First-principles data

Formula & System & Method & Remark & Result \\
\hline
bare monoclinic HfO2(001) & surface O atom (bonded to 2 Hf, and to Si of the adsorbate; 0.1 Å above the adsorbate-free surface's top heavy atom) beside intact adsorbed Si2H6, coverage 0.95 per nm² & HSE06 ΔSCF on r2SCAN+rVV10 geometries & its lab check passed, but had no case like this; the surface is metastable, as it has a lower form; at best metastable, as a reacted form is lower; a bond of the surface opens & O 1s core ionization energy (relative to the vacuum level of the surface with no adsorbate, calibrated using one experimental peak) 536.60 eV; ΔE_B(O 1s) relative to the substrate line 0.56 eV \\
hydroxylated hexagonal La2O3(0001), with 10.0 OH per nm² & surface O atom (bonded to 2 La, and to Ta of the adsorbate; level with the adsorbate-free surface's top heavy atom) beside the adsorbed product of the step O-H* + O-Ta(NMe2)4* → (O)2Ta(NMe2)3* + HNMe2 (earlier: Ta(NMe2)5 binds at O-H and loses NMe2 as HNMe2), coverage 0.83 per nm² & HSE06 ΔSCF on r2SCAN+rVV10 geometries & its lab check passed, but had no case like this; one of several forms of this termination; the surface is metastable, as it has a lower form; the product may have lower forms; a little less sure, as it converged slowly & O 1s core ionization energy (relative to the vacuum level of the surface with no adsorbate, calibrated using one experimental peak) 532.66 eV \\
adsorbate-free Cu (111) facet & O atom (in OH; bonded to H, and to 3 Cu of the surface) of the adsorbed product of the step H2O → OH* + H* (H2O dissociates at a bond to H), θ = 1.14 nm⁻² & r2SCAN ΔSCF on r2SCAN+rVV10 geometries & the product may have lower forms & binding energy of the O 1s photoemission line (zero at the Fermi level, calibrated using one measured line) 531.20 eV \\
bare Cu2O(111) & surface O atom (bonded to 3 Cu, and to C of the adsorbate; 0.2 Å below the adsorbate-free surface's top heavy atom) beside intact adsorbed hexafluoroacetylacetone (enol), coverage 0.81 per nm² & PBEsol ΔSCF on r2SCAN+rVV10 geometries & its lab check passed, but had no case like this; another termination may be more stable; the surface is metastable, as it has a lower form; includes a rearrangement of the slab; at best metastable, as a reacted form is lower & O 1s core ionization energy (relative to the vacuum level of the surface with no adsorbate, calibrated using one experimental peak) 537.42 eV; ΔE_B(O 1s) relative to the substrate line 1.41 eV \\
α-quartz SiO2(10-10) (vicinal silanol density 7.6 nm⁻²) & surface O atom (bonded to Si; accepting an H bond from N, accepting an H bond from O; 0.4 Å below the adsorbate-free surface's top heavy atom) beside reacted HNMe2 (turned into C2H8N (with H from the slab, with no bond to the surface)), θ = 0.76 nm⁻² & r2SCAN ΔSCF on r2SCAN+rVV10 geometries & its lab check passed, but had no case like this; other products may be lower & O 1s core ionization energy (relative to the vacuum level of the surface with no adsorbate, calibrated using one experimental peak) 536.25 eV; ΔE_B(O 1s) relative to the substrate line -1.87 eV; ΔBE_initial(O 1s) vs. substrate peak -1.53 eV; final-state contribution to the O 1s core-level shift relative to the substrate peak -0.34 eV \\
OH-terminated amorphous Ta2O5 (4.7 OH nm⁻²) & surface O atom (bonded to H and Ta, and to Ti of the adsorbate; 2.1 Å below the adsorbate-free surface's top heavy atom) beside the adsorbed product of the step O-H* + O-Ti(NMe2)3* → (O)2Ti(NMe2)2* + HNMe2 (earlier: Ti(NMe2)4 binds at O-H and loses NMe2 as HNMe2), θ = 0.79 nm⁻² & r2SCAN ΔSCF on r2SCAN+rVV10 geometries & its lab check passed, but had no case like this; one small patch, and a learned potential made the glass; the surface is metastable, as it has a lower form; the product may have lower forms & O 1s core ionization energy (relative to the vacuum level of the surface with no adsorbate, calibrated using one experimental peak) 536.35 eV; ΔE_B(O 1s) relative to the substrate line 1.12 eV; ΔBE_initial(O 1s) vs. substrate peak 0.16 eV; final-state contribution to the O 1s core-level shift relative to the substrate peak 0.96 eV \\
pristine am-Al2O3 surface & surface O atom (bonded to 3 Al; 1.3 Å below the adsorbate-free surface's top heavy atom) beside intact adsorbed acetic acid, θ = 0.90 nm⁻² & PBEsol ΔSCF on r2SCAN+rVV10 geometries & one small patch, and a learned potential made the glass; at best metastable, as a reacted form is lower & O 1s core ionization energy (relative to the vacuum level of the surface with no adsorbate, calibrated using one experimental peak) 537.36 eV; ΔE_B(O 1s) relative to the substrate line 0.47 eV \\
OH-terminated amorphous InGaZnO4 (6.9 OH nm⁻²) & surface O atom (bonded to 2 Ga and In, and to In of the adsorbate; 2.7 Å below the adsorbate-free surface's top heavy atom) beside the adsorbed product of the step O-InCl2* + H2O → O-InCl(OH)* + HCl (earlier: InCl3 monomer binds at O-H and loses Cl as HCl), θ = 0.86 nm⁻² & HSE06 ΔSCF on r2SCAN+rVV10 geometries & its lab check passed, but had no case like this; one small patch, and a learned potential made the glass; the surface is metastable, as it has a lower form; the product may have lower forms & O 1s core ionization energy (relative to the vacuum level of the surface with no adsorbate, calibrated using one experimental peak) 535.25 eV; ΔE_B(O 1s) relative to the substrate line 0.71 eV \\
pristine β-Ga2O3(010) & surface O atom (bonded to 2 Ga, and to Si of the adsorbate; 0.9 Å above the adsorbate-free surface's top heavy atom) beside reacted SiHMe3 (split into C3H9Si (on O) and H (on Ga)), θ = 0.73 nm⁻² & r2SCAN ΔSCF on r2SCAN+rVV10 geometries & its lab check passed, but had no case like this; the surface is metastable, as it has a lower form; other products may be lower & O 1s core ionization energy (relative to the vacuum level of the surface with no adsorbate, calibrated using one experimental peak) 537.39 eV; ΔE_B(O 1s) relative to the substrate line 1.05 eV; ΔBE_initial(O 1s) vs. substrate peak 0.78 eV; final-state contribution to the O 1s core-level shift relative to the substrate peak 0.27 eV \\
amorphous SiO2 between TiN(001) electrodes with 1.7 more O per nm² & O atom (bonded to 2 Si at 1.62 to 1.65 Å with an angle of 127°; 2.8 Å from the defect's centre; 4.3 Å into the amorphous SiO2 from the electrode's outer plane) at N on O's site (1.9 Å into the amorphous SiO2 from the electrode's outer plane) in a stack & LAK ΔSCF on r2SCAN geometries & atoms' shifts narrowly missed their lab check; one small model of the interface; the oxide's binding energies are probably too high & O 1s CEBE (zero at E_F, scale calibrated to one measured line) 532.58 eV \\
wurtzite ZnO(10-10) fluorinated to 11.9 F/nm² & surface O atom (bonded to 3 Zn; 2.7 Å below the adsorbate-free surface's top heavy atom) beside intact adsorbed pyridine, θ = 0.75 nm⁻² & r2SCAN ΔSCF on r2SCAN+rVV10 geometries & its lab check passed, but had no case like this; the surface is metastable, as it has a lower form; a bond of the surface opens & O 1s core ionization energy (relative to the vacuum level of the surface with no adsorbate, calibrated using one experimental peak) 536.55 eV; ΔE_B(O 1s) relative to the substrate line -0.63 eV; ΔBE_initial(O 1s) vs. substrate peak -0.87 eV; final-state contribution to the O 1s core-level shift relative to the substrate peak 0.24 eV \\
clean anatase TiO2(101) surface & O atom (bonded to H and O; donating an H bond to O) of intact adsorbed H2O2, θ = 0.86 nm⁻² & PBEsol ΔSCF on r2SCAN+rVV10 geometries & less sure, as electrons probably drifted into a level that the hole pulls down & O 1s core ionization energy (relative to the vacuum level of the surface with no adsorbate, calibrated using one experimental peak) 538.92 eV; ΔE_B(O 1s) relative to the substrate line 3.25 eV \\